First-principles data

ordered Cd0.2Hg0.2Zn0.6Te in Cm, ε_[001] = +2%, uniaxial by Stillinger-Weber (force field) => strain energy per atom 1.563 meV/atom, uniaxial stress (+ tensile, − compressive) 0.834 GPa
ordered CuCl0.6Br0.4 in Immm by DFT-PBE (remark: doubtful: the gap is so narrow that the bands may be crossed or inverted) => computed min. direct gap 0.253 eV
ordered Si0.5Ge2.5N4 in Pm, +2.4% axial strain along [010] at fixed cross-section by DFT-PBE (remark: doubtful) => hole effective mass m_h* harmonically averaged over directions 1.351 m_e, strain energy per atom 8.382 meV/atom
Zn7SSe6 in Imm2, ε_[100] = -1.2%, uniaxial by PET-OMAD-S (machine-learned potential) => cell volume per atom 21.8 Å³ per atom
BiVO2Se2 in Cmmm, on the lattice of BiTaO2Se2 by optB88-vdW => computed band gap E_g 0.00 eV
InSc3O6 in R-3 by DFT-PBE => CBM effective mass 0.55 m_e
ordered Ta0.25Nb0.75S2 in P2/m, -1.5% (001) biaxial strain by DFT-PBEsol => distance from niobium to the furthest atom in its first coordination sphere 2.489 Å, lattice strain perpendicular to the (001) planes 1.526 %
ordered Sn0.25Ge0.75Se0.5Te0.5 in C2/m by PET-OMAD-S (machine-learned potential) => enthalpy of formation -0.20 eV per atom
In3AlP2Bi2 in R3m by SevenNet-l3i5 (machine-learned potential) => stiffness matrix element C44 11.69 GPa, VRH Poisson's ratio 0.367, longitudinal acoustic velocity (polycrystalline average) 3.147 km/s, transverse elastic wave velocity in the polycrystal 1.442 km/s, Debye temperature derived from elastic moduli 153.7 K
Pb5CdTe6 in C2/m by WC (remark: doubtful: it includes the strain energy of another functional's geometry) => enthalpy of formation -0.38 eV per atom
InSbTe3, ultrathin sheet by DFT-PBEsol => computed min. direct gap 1.016 eV
ZnGe3O7 in C2 by MACE-MPA-0+D3(BJ) (machine-learned potential) => cell volume per atom 11.4 Å³ per atom
Ca2NH in P-3m1, ε_[0001] = -1%, uniaxial by DFT-PBEsol => minimum optical phonon frequency ω_min at the Γ point (imaginary modes negative) 183.6 cm⁻¹, average high-frequency dielectric constant 5.654
CsScCl4 in P42/nmc, +1% (001) biaxial strain by DFT-PBEsol (remark: doubtful) => CBM effective mass 3.76 m_e
MgCdZnSe3 in P3m1 by DFT (r2SCAN) => cell volume per atom 25.8 Å³ per atom
ordered PbZnS1.5Te0.5 in P3m1 by DFT-PBE => CBM effective mass 0.62 m_e